DFT results

r2SCAN+rVV10 shifted to the HSE06 gap gives Zn(O2)Cl2 (space group P-1) a long-wavelength index of refraction of 1.67, a high-frequency relative permittivity of 2.80, a refractive index at 589 nm of 1.69, a Δn(λ → ∞) of 0.105, a birefringence at 589 nm of 0.109 and an Abbe value of 50.

r2SCAN shifted to the HSE06 gap predicts that SrMoON2 (space group P2_1/c) has a long-wavelength index of refraction of 2.81, a high-frequency relative permittivity of 7.89, a refractive index at 589 nm of 3.14, a Δn(λ → ∞) of 0.123, a birefringence at 589 nm of 0.125 and a photon energy hν at the 1 per micron onset of direct absorption of 1.77 eV.